PdZn2 [Cmm2] by DFT (r2SCAN) -> net spin moment 0.00 Bohr magnetons per atom
In5Te6 [C2/m], (110) surface by r²SCAN+rVV10 -> surface formation energy 0.40 J/m²